Computed values

[DFT-r2SCAN] Ta2Nb2C3 (space group C2/m), (001) surface: E_surf = 2.51 J/m²
[DD-r2SCANH with spin-orbit coupling] NbLiCs2Se4 (space group No. 70): DD-r2SCANH minimum direct gap minus fundamental gap = 0.00 eV
[DFT-r2SCAN] SnGdTe (space group No. 129): G = 34 GPa, elastic modulus (E) = 85 GPa
[DFT-HSE06] chalcopyrite BeSiAs2 (space group I-42d): calculated Eg^dir = 1.66 eV